{"formula": "Cu2 Mg1 Rh1", "sg": "P4/mmm, #123", "xc": "PBEsol", "second-order elastic constant C13 [GPa]": 123.7, "second-order elastic constant C33 [GPa]": 192.7, "second-order elastic constant C44 [GPa]": 96.44, "unscreened plasma energy averaged over polarisation directions [eV]": 5.496, "free-carrier plasma energy in the ab plane [eV]": 5.607, "intraband plasma frequency ω_p (E ∥ c) [eV]": 5.268}
{"formula": "Ge1 Si11", "sg": "P-4m2, #115", "xc": "PET-OMat-S (machine-learned potential)", "E_form [eV atom⁻¹]": 0.0}
{"formula": "YTaN2O", "sg": "Pmc21", "xc": "r²SCAN", "E_form [eV atom⁻¹]": -2.2}
{"formula": "Cu2 O2 Sr1", "sg": "I41/amd, #141", "case": "-0.8% uniaxial strain along [110]", "xc": "r²SCAN", "wavenumber of the lowest-lying optical phonon at the Brillouin zone centre (negative if imaginary) [1/cm]": 56.11, "average electronic part of the relative permittivity": 5.568, "isotropically averaged refractive index n(λ → ∞)": 2.360}
{"formula": "Br1 Cl5 Cs2 Mn1", "sg": "I4mm, #107", "xc": "HSE06", "highest spin magnetic moment among all atomic sites [μB]": 3.297}
{"formula": "Ba1 Ga2 O6 Pb1", "sg": "R-3, #148", "xc": "PBEsol", "Hill shear modulus [GPa]": 42.68, "modulus of elasticity (Hill average) [GPa]": 111.8, "second-order elastic constant C11 [GPa]": 209.8, "second-order elastic constant C12 [GPa]": 82.74, "second-order elastic constant C13 [GPa]": 41.75}
{"formula": "Pt2Pd", "sg": "Fmmm", "xc": "PBEsol", "cell parameter a [Å]": 3.888, "unit cell dimension b [Å]": 3.901, "lattice constant c [Å]": 11.74, "density [g cm⁻³]": 18.52, "average nearest-neighbor distance [Å]": 2.754, "average distance between Pd and its 12 nearest neighbours [Å]": 2.755}
{"formula": "Al1 Be1 Ga1 Se4", "sg": "I-4, #82", "case": "-1.6% biaxial strain in the (001) plane", "xc": "HSE06", "theoretical direct gap E_g,dir [eV]": 2.910, "strain energy [meV per atom]": 3.042, "direction-averaged in-plane stress σ_ip (positive for tension) [GPa]": -1.386}
{"formula": "CsCl-type NiMn", "case": "+4.5% uniaxial strain along [111]", "xc": "HSE06", "magnetization M [μ_B/atom]": 2.5}
{"formula": "Al2 As1 In1 P2", "sg": "Imm2, #44", "xc": "PBEsol", "cell volume per atom [A^3/atom]": 23}
{"formula": "Ge1 La1 Na1 O4", "sg": "P4/nmm, #129", "case": "on the lattice of NaLaHfO4", "xc": "r²SCAN", "remark": "doubtful: two programs disagree under PBEsol", "average nearest-neighbor distance [Å]": 2.144}
{"formula": "Ge1 Hf1 Mn2 N4", "sg": "Cm, #8", "xc": "PBEsol", "remark": "not the ground state", "wavenumber of the lowest-lying optical phonon at the Brillouin zone centre (negative if imaginary) [1/cm]": -161.0}
{"formula": "tetragonal MgH2", "case": "at 4.5 GPa", "xc": "TM", "theoretical direct gap E_g,dir [eV]": 5.066}
{"formula": "O2 Sc1", "sg": "C2/m, #12", "case": "+3% uniaxial strain along [100], other dimensions held", "xc": "PET-OMat-S+D3(BJ) (machine-learned potential)", "wavenumber of the lowest-lying optical phonon at the Brillouin zone centre (negative if imaginary) [1/cm]": 189.5}
{"formula": "ordered Hf0.75Zr0.25Ge", "sg": "Cm, #8", "xc": "TM", "theoretical band gap [eV]": 0.0}
{"formula": "Fe4 Mg1 Ti1", "sg": "F-43m, #216", "xc": "LDA", "remark": "doubtful", "mean density of states in a window of roughly ±0.2 eV centred on E_F [states/eV per atom]": 0.826, "spin polarisation of the electronic states near the Fermi level [%]": 21.78, "highest spin magnetic moment among all atomic sites [μB]": 1.601}
{"formula": "Mg1 Rh5", "sg": "P-62m, #189", "xc": "SevenNet-l3i5 (machine-learned potential)", "remark": "without LO-TO splitting", "highest Γ-point phonon frequency [1/cm]": 268}
{"formula": "Cr1 Na1 S4 Ti1", "sg": "Cm, #8", "case": "at 2.5 GPa", "xc": "PBEsol", "cell parameter a [Å]": 13.44, "unit cell dimension b [Å]": 3.405, "lattice constant c [Å]": 5.726, "density [g cm⁻³]": 3.212, "average nearest-neighbor distance [Å]": 2.394}
{"formula": "Ag1 Al2 Mg1 Sr1", "sg": "Imm2, #44", "case": "on the lattice of SrMgInAl2", "xc": "TPSS", "mean density of states in a window of roughly ±0.2 eV centred on E_F [states/eV per atom]": 0.534}
{"formula": "La6 S1 Sb3 Se2", "sg": "C2/m, #12", "xc": "MACE-MPA-0 (machine-learned potential)", "cell volume per atom [A^3/atom]": 31}
{"formula": "Hf1 Nb3 Se6", "sg": "R-3, #148", "xc": "mTASK", "CBM effective mass [m0]": 0.94}
{"formula": "Al2 Ba2 Mg1 O6", "sg": "R-3m, #166", "xc": "HSE06", "theoretical band gap [eV]": 4.2}
{"formula": "Ba1 Cu1 Ga1 Ge2", "sg": "I-4m2, #119", "xc": "r²SCAN", "density [g cm⁻³]": 6.539, "average nearest-neighbor distance [Å]": 2.767, "cell parameter a [Å]": 4.505, "lattice constant c [Å]": 10.41, "mean bond length between the Cu site and its 4 nearest neighbours [Å]": 2.599}
{"formula": "chalcopyrite CuAlTe2", "case": "at 1.5 GPa", "xc": "PBEsol", "volume change [%]": -2.410}
{"formula": "As1 Br1 O1", "sg": "P4/nmm, #129", "xc": "HSE06+D3(BJ)", "cell volume per atom [A^3/atom]": 17}
{"formula": "Ba2 I2 O2 Zn1", "sg": "C2/m, #12", "case": "on the lattice of Sr2ZnO2I2", "xc": "HSE06", "theoretical band gap [eV]": 4.9}
{"formula": "Ruddlesden-Popper Rb3Cd2Cl7", "xc": "optB88-vdW", "wavenumber of the lowest-lying optical phonon at the Brillouin zone centre (negative if imaginary) [1/cm]": 21.89}
{"formula": "S2 Se1 Te1 Ti2", "sg": "P3m1, #156", "xc": "r2SCAN+rVV10", "remark": "without LO-TO splitting", "highest Γ-point phonon frequency [1/cm]": 370}
{"formula": "NaCd2GaO4", "sg": "I-42m", "xc": "r2SCAN+rVV10", "remark": "doubtful: it relaxed to a cell whose proportions differ from the given one's by over 8%", "harmonic mean of the directional hole effective masses [m0]": 0.655}
{"formula": "ordered Hg0.5Zn0.5Te", "sg": "Cm, #8", "xc": "B3LYP", "cell volume per atom [A^3/atom]": 34}
{"formula": "Cl4 S1 W1", "sg": "P-1, #2", "xc": "r2SCAN+D3(BJ)", "remark": "without LO-TO splitting", "highest Γ-point phonon frequency [1/cm]": 572}
{"formula": "CdScSe2", "sg": "P4/mmm", "xc": "MS1", "cell volume per atom [A^3/atom]": 23}